[MEAM (force field)] tetragonal iron palladium [#141], biaxially strained by +0.5% in the (001) plane: volume = 13.6 Å³ per atom
[SevenNet-0 (machine-learned potential)] trigonal LuZrSbO6 [#149]: lowest optical phonon at the zone centre (negative if imaginary) = 94.66 cm⁻¹
[HSE06] orthorhombic Na3TaSe2S2 [#42] (remark: doubtful): hole mass (harmonic mean over directions) = 1.709 m_e
[r2SCAN] rhombohedral Be2Cd3S3Te2 [#160]: lowest optical phonon at the zone centre (negative if imaginary) = 26.84 cm⁻¹
[PBEsol] tetragonal LaAu2Sn2 [#139], with the lattice vectors of LaAu2Ge2: lowest optical phonon at the zone centre (negative if imaginary) = -54.15 cm⁻¹
[r2SCAN] cubic Hf3TiRh4P4 [#215], with the lattice vectors of Hf3TiRh4As4: calculated smallest direct gap = 1.086 eV
[vdW-DF2] rhombohedral SrSn2N2 [#166]: bulk modulus = 30 GPa
[EV93] triclinic Na3LiH4Te4 [#1]: calculated band gap = 2.86 eV